First-principles data

Compound; Symmetry; Case; Functional; Remark; Enthalpy of formation [eV/atom]
PtAuCuZn; Pmmm; -; r2SCAN; -; -0.32
Hf3AlN2; Immm; -; LDA; doubtful: it includes the strain energy of another functional's geometry; -1.11
SnZn4Se5; I-4m2; -; optB88-vdW; doubtful: it includes the strain energy of another functional's geometry; -0.57
ordered Hf1.75Zr0.25Al; Cm; -; BEEF-vdW; -; -0.20
InAl7As5P3; R3m; -; PBEsol; -; -0.43
Pb2BiNbO6; P4/mmm; -; HSE06; doubtful: it includes the strain energy of another functional's geometry; -1.42
MoMnAl; I4mm; -; RPA@r2SCAN; -; -0.20
Zn3CoN; P4/mmm; -; PBEsol; -; 0.23
Pb2HgSn2S5; R-3m; -; vdW-DF3-opt1; doubtful: it includes the strain energy of another functional's geometry; -0.52
Ta2Nb2GeSi; P4mm; -; r2SCAN; -; -0.40
V2PtGa; P4/mmm; -; PBEsol; -; -0.43
Al2PBi; I-42d; -; MS2; doubtful: it includes the strain energy of another functional's geometry; -0.30
CuAgAl2O4; P-6m2; 1 + 1 superlattice; LDA; doubtful: it includes the strain energy of another functional's geometry; -2.31
PbSbO2Br; P2_1/m; -; PBEsol; -; -1.26
VZrS3Se; Cm; -; LDA; doubtful: it includes the strain energy of another functional's geometry; -1.17
In6BiPt3; Cm; -; HSE06; -; -0.40